DFT results

We ran r²SCAN on a suspended (0001)-oriented film, 1.3 nm in thickness, of tantalum mononitride (space group P-6m2) (9 atomic planes, Ta termination on each side, ordered H adsorption on the top surface at 6.7 atoms nm⁻², [11-20] transport at 300 K) (remark: not checked against measurements; a slightly lower magnetic state may exist) and found that its ballistic conductance per unit width is 4.82 G₀/nm, its ballistic conductance normalised to cross-sectional area is 0.287 ×10¹⁵ S/m², its ballistic conductance per area normalized to the bulk value is 8.03 and its electrical conductivity normalized to the bulk value for the same constant relaxation time is 6.52.
We ran HSE06 ΔSCF on r2SCAN+rVV10 geometries on a C atom (in C3H9Si; bonded to 3 H and Si; one of 3 alike) of reacted SiMe3Cl (split into C3H9Si (on O) and Cl (on Zr)) on bare monoclinic ZrO2(001) (coverage 0.93 per nm²) (remark: its lab check passed, but had no case like this; the surface is metastable, as it has a lower form; other products may be lower) and found that its EB(C 1s) (adsorbate-free surface E_vac = 0, calibrated to one experimental line) is 289.27 eV.
When an O atom (bonded to 2 In and 1 Ga at 1.82 to 2.18 Å) in amorphous In-Ga mixed oxide with a molar In-to-Ga ratio of 1:2 (defect-free, melt-quenched sample 8) is calculated with r2SCAN with semicore states (remark: such values missed their lab check; a learned potential made the glass), the ¹⁷O quadrupole coupling constant (C_Q) is 5.19 MHz.
When grain boundary diffusion of Ir along the Σ5 (210)[001] symmetric tilt grain boundary in fcc Rh is calculated with RPBE (remark: the same calculation in r2SCAN missed its lab check; may depend on the cell's width), the activation energy difference relative to bulk diffusion, along the easiest direction is -1.78 eV and the Ea,gb(min) − Ea,bulk + ΔE_seg is -1.81 eV.
We ran r²SCAN on a vacancy on the Ga site near the interface of Al2SiO5 and GaN (0001) (depth 3.5 Å in GaN, interface 1, Ga-polar (0001) surface of GaN facing Al2SiO5, 4 N first neighbours, Fermi level at GaN VBM, relative to α-Ga) (remark: one site in one model; the defect moves or rebonds away from this site; includes a wider rearrangement of the stack; not converged with the cell's size; an unsure charge correction; not checked against measurements) and found that its E_f (q = +4) is 3.34 eV.
We ran ωB97X-D3(BJ) on the first-order saddle point on the gas-phase protolysis pathway from Sn(CH3)4 + HCOOH to Sn(HCOO)(CH3)3 + CH4 (singlet PES) and found that its distance between the H and C atoms of the bond being made is 1.33 Å and its forming-bond H-C Mayer BO is 0.50.
When a single S atom adsorbed on Ir(111) is calculated with GGA-PBEsol (remark: the same calculation in r2SCAN+rVV10 missed its lab check on barriers), the adatom migration barrier for hopping in the most favorable direction is 0.686 eV.
We ran r²SCAN on an O atom (bonded to 4 In; 2.80 Å from the defect) at interstitial H (charge +1; as a hydroxyl; nearest metals In at 2.5 Å, In at 2.6 Å, In at 2.7 Å, In at 2.7 Å and Ga at 3.2 Å) in amorphous In-Ga mixed oxide with a molar In-to-Ga ratio of 2:1 (remark: such values missed their lab check; a learned potential made the glass) and found that its ¹⁷O quadrupole coupling constant (C_Q) is 1.93 MHz and its asymmetry ηQ of the quadrupole coupling tensor is 0.52.
We ran r²SCAN on an O atom (bonded to 1 In, 1 Ga and 1 Zn; 3.40 Å from the defect) at interstitial H (charge +1; as a hydroxyl; nearest metals In at 2.6 Å, Ga at 2.6 Å, In at 2.7 Å, In at 3.1 Å and In at 3.2 Å) in amorphous mixed oxide of indium, gallium and zinc in the atomic proportions 2:1:3 (remark: such values missed their lab check; a learned potential made the glass; includes a lasting rearrangement of the glass) and found that its ¹⁷O quadrupole coupling constant (C_Q) is 5.27 MHz and its asymmetry ηQ of the quadrupole coupling tensor is 0.29.
We ran rev-vdW-DF2 on NH3 adsorbed on the ScSi (010) face terminated by scandium and silicon (c axis shortest, b axis longest) and found that its ΔZPE_ads is 0.07 eV, its net atoms-in-molecules (AIM) charge of the adsorbate is -0.02 e, its change in work function due to adsorption of one adsorbate per 1.16 nm² is -0.43 eV and its highest harmonic wavenumber of the adsorbate is 3439 cm-1.
We ran r2SCAN on HSE06 geometries on sulfur at the nitrogen position adjacent to lithium at the gallium position (SN–LiGa) in wurtzite gallium(III) nitride (space group P63mc) (Q = 0, S = 1/2, point group ~Cs) and found that its summed spin population Σρ(Ga) is -0.02 electrons, its summed spin population Σρ(Li) is 0.02 electrons, its summed spin population Σρ(N) is 0.96 electrons and its summed spin population Σρ(S) is 0.03 electrons.
When the reactant complex of the gas-phase ligand exchange Cu(dmap)2 + BCl3 → Cu(dmap)Cl + BCl2OCH(CH2N(CH3)2)(CH3) (doublet; dmap: 1-dimethylamino-2-propoxide) is calculated with ωB97X-D3(BJ), the B–O distance (bond formed in the reaction) is 1.47 Å and the MBO(B–O) for the bond formed during the reaction is 0.82.
When the etch step PF3(g) → F (on 2 Mo) + PF2 (near the surface, with no covalent bond to it) (PF3 breaking its P-F bond) on MoS2 monolayer missing one top S in every 16 (A_cell = 1.40 nm²) is calculated with HSE06-D3(BJ)//r2SCAN+rVV10 (remark: not checked against measurements), the E_ads of the reactant (negative if bound) is -0.33 eV and the energy of the product state with respect to the non-interacting reactants is 0.91 eV.
We ran r2SCAN+rVV10//rev-vdW-DF2 on adsorbed AlH(CH3) on NiAl(110) (mixed Al/Ni termination, 22.4 Ni/nm² preadsorbed) (slab cell with a surface area of 0.94 nm²) (remark: the same calculation in rev-vdW-DF2 missed its lab check on clean surfaces; may include the slab's own magnetism; an adsorbed state may be short-lived) and found that its E_form (ref. Al(s), CH4(g)) is -1.40 eV and its ΔE_ads relative to the clean surface (positive = weaker adsorption) is -0.73 eV.
When the reaction O-H* + Si(OMe)4 + H2O → O-Si(OMe)3* + MeOH + H2O (first ligand exchange) on OH-terminated α-cristobalite SiO2(101) with 4.9 OH nm⁻² as single silanols (A_cell = 1.63 nm²) is calculated with r2SCAN+rVV10, the zero-point correction to the co-adsorption energy of both molecules before reaction is 0.13 eV and the zero-point energy correction to the reaction energy (separated reactants to separated products) is -0.03 eV.
We ran BEEF-vdW on rev-vdW-DF2 geometries on an ordered monolayer of the amine C10H6F17N (R-NH2 → RNH2*, R = 1H,1H,2H,2H-perfluorodecyl) on bare tetragonal SrTiO3(001), SrO-ended (remark: not checked against measurements; a small difference, which magnifies errors) and found that its ΔE_rxn per additional molecule for a coverage change from 1.65 to 2.20 nm⁻² (exothermic if negative) is -1.2 eV and its ΔE_rxn per additional molecule for a coverage change from 2.20 to 3.30 nm⁻² (exothermic if negative) is -1.3 eV.
We ran HSE on an O atom (bonded to 3 Al at 1.73 to 1.90 Å; 2.2 Å from the defect's centre; 2.4 Å into the amorphous Al2O3 from the interface) at an O vacancy (charge 0; 1.9 Å into the amorphous Al2O3 from the interface) in a stack of a-Al2O3/bixbyite In2O3(001) (remark: one small model of the interface) and found that its ground-state intrinsic atomic orbital (IAO) charge on the oxygen atom is -0.89 e.
We ran HSE06 on r2SCAN geometries on an In atom (bonded to 5 O; to 6 O without the defect; 2.77 Å from the defect) at an O vacancy (charge +2; the missing O was bonded to 3 In and 1 Ga; nearest metals Ga at 2.2 Å, In at 2.3 Å, In at 2.8 Å and Ga at 3.9 Å) in amorphous In-Ga-Zn oxide (In:Ga:Zn = 10:1:1) (remark: such values missed their lab check, which had only other elements; a learned potential made the glass; includes a lasting rearrangement of the glass) and found that its C_Q(¹¹⁵In) is -285 MHz.
We ran optB88-vdW//rev-vdW-DF2 on the elementary step Si2Cl6* → 2 SiCl3* on a NbSi2(10-12) slab with Si termination and 3.3 N(CH3)2/nm² precoverage (slab cell with a surface area of 1.53 nm²) (remark: the same calculation in rev-vdW-DF2 missed its lab check on clean surfaces' barriers; the surface itself rearranges; the layer rearranges into a higher form than its reference, and a lower one may exist; the search may have missed a lower arrangement of the layer; a lower path, on which other bonds change too, may exist; the clean surface's value is doubtful; only an estimate, as no saddle converged; it binds differently on the clean surface) and found that its coverage-induced shift of the transition-state energy from its clean-surface value, both relative to the gas phase is 1.46 eV.
We ran harmonic transition-state theory on r2SCAN+rVV10//rev-vdW-DF2 on the dissociation of adsorbed Al(N(CH3)2)3F into adsorbed Al(N(CH3)2)2F and adsorbed N(CH3)2 on Al-terminated D0₂₃-ZrAl3(110) (remark: the same calculation in rev-vdW-DF2 missed its lab check on barriers) and found that its log10(kf/s⁻¹) at 200 °C is 9.3, its log10(kf/s⁻¹) at 300 °C is 10.0, its log10(kf/s⁻¹) at 400 °C is 10.4 and its log10 of the site-normalized backward rate constant in s⁻¹ at unit coverages, 300 °C is -2.6.
We ran DD-PBE0 on HSE06 geometries on chromium at the aluminum position (CrAl) in corundum (aluminium oxide) (charge -2, spin 5/2, about C3 symmetry, nucleus: Al with 6 O at 1.80 to 2.10 Å, 2.87 Å from the atom with the most spin, mean of 3 alike) and found that its spin-up minus spin-down electron count in the atom's Voronoi cell is 0.007 electrons.
When the aqueous oxidation of the Si-Ge bond of Si(OH)-Ge at a corner of a ten-atom cage cut from silicon and capped with H, as on a (111) face, with Si elsewhere (a cluster model of SiGe) by HO2⁻ (with 3 extra water molecules treated explicitly, 1 mol L⁻¹ etchant, oxidation via a multistep mechanism) is calculated with ωB97M-V/SMD//B3LYP-D4 (remark: this method missed its lab check; ωB97M-V's barriers for Ge and SiGe are far above those from measured etch rates), the Gibbs free energy barrier at 25 °C (largest rise from the reactants or any preceding minimum) is 40.3 kJ mol⁻¹, the common logarithm of the transition-state theory (TST) rate per bond per second in 1 molar etchant at 25 °C is 5.7 and the log_10 of the per-bond second-order Eyring rate constant (M⁻¹ s⁻¹) at 25 °C in the dilute limit is 9.0.
We ran RPBE//rev-vdW-DF2 on the dissociation of adsorbed Al(CH3)3 into adsorbed Al(CH3)2 and CH3 on Al-terminated Al3Ta(110) with 7.2 preadsorbed Br atoms per nm² (slab cell with a surface area of 1.4 nm²) (remark: the layer has a lower arrangement that the search missed; the surface itself rearranges; counts from the reactant's rearranged layer; may include a further rebuilding of the surface; it binds differently on the clean surface; the clean surface's value is doubtful) and found that its coverage-induced shift of the transition-state energy from its clean-surface value, both relative to the gas phase is 0.82 eV.
When one H2 molecule in In2O3 in the amorphous state (at one cell's bottleneck, in a ring of 3 In and 3 O atoms, centred 1.81 Å from the nearest atom of the undisturbed glass, closest contact H to O 1.71 Å) is calculated with PBE0-D3(BJ) on r2SCAN+rVV10 geometries (remark: not checked against measurements; a learned potential made the glass; for the intact gas, which may also react with the glass; the barrier is only a lower bound for its path), the permeation barrier (highest point on the lowest-barrier path through the glass, relative to the free gas) is 2.32 eV and the overall diffusion barrier along the optimal minimum-energy path (MEP) through the glass, referenced to the lowest-energy site is 1.79 eV.